tetragonal Bi2KMg2Na (space group P4mm) by r²SCAN -> electron band mass 0.08 mₑ
trigonal Ga3InN6Sc2 (space group P-3m1) by PBEsol -> hole conductivity effective mass (directional harmonic mean) 0.719 mₑ, Hill shear modulus 105.2 GPa, E_VRH 270.8 GPa, C11 400.4 GPa, C12 140.8 GPa
SnSi3Ge2N8 (space group Pm) by PBEsol (remark: doubtful: two programs disagree under PBEsol) -> E_form -0.54 eV atom⁻¹
trigonal Al7N8Sc (space group P3m1) by HISS+SOC -> calculated minimum direct band gap 4.912 eV